First-principles data

Al<sub>3</sub>Cu<sub>2</sub>Sc in P6/mmm by PET-OMat-S (machine-learned potential) → compression modulus 98 GPa
Ni<sub>2</sub>PtCo<sub>2</sub> in C2/m by PET-OMat-S (machine-learned potential) → compression modulus 169 GPa
SnFe<sub>10</sub>Si in C2/m by MACE-MPA-0 (machine-learned potential) → compression modulus 173 GPa
rocksalt CaPo by GAM → compression modulus 28 GPa
ReRa<sub>2</sub>AgS<sub>6</sub> in Fm-3m by PET-MAD-S 1.6 (machine-learned potential) → compression modulus 55 GPa
Cr<sub>6</sub>ZrGe<sub>6</sub> in P6/mmm by GGA-PBEsol → compression modulus 194 GPa
SnAg<sub>4</sub>Au in Amm2 by MACE-MPA-0 (machine-learned potential) → compression modulus 69 GPa
Pb<sub>6</sub>S<sub>5</sub>Te in C2/m by GGA-PBEsol → compression modulus 56 GPa
W<sub>2</sub>Nb<sub>3</sub>TaHf<sub>2</sub>Si<sub>4</sub> in Pm by r2SCAN meta-GGA → compression modulus 208 GPa
Pd<sub>2</sub>Ca<sub>3</sub> in P4/mbm by GGA-PBEsol → compression modulus 48 GPa
Ga<sub>3</sub>In<sub>4</sub>Te<sub>6</sub>Se in P-1 by GGA-PBEsol → compression modulus 52 GPa
Ga<sub>5</sub>AlIn<sub>2</sub>P<sub>6</sub>Sb<sub>2</sub> in Cm by PET-OMAD-S (machine-learned potential) → compression modulus 65 GPa